{"formula": "HfO2(-111) (monoclinic, fluorinated, F coverage 18.3 nm⁻²)", "case": "Si atom (bonded to O and 3 C) of intact adsorbed SiMe3(OMe), coverage 0.76 per nm²", "xc": "HSE06 ΔSCF on r2SCAN+rVV10 geometries", "remark": "not checked against measurements; the surface is metastable, as it has a lower form; a bond of the surface opens", "core-level Si 2p3/2 binding-energy shift (relative to Si bonded to O and 3 C in gaseous SiMe3(OMe)) [eV]": 1.88}